{"formula": "ordered GaTe₀.₅S₀.₅", "sg": "P6₃mc", "xc": "DFT-LDA", "volume [Å³/atom]": 24.7}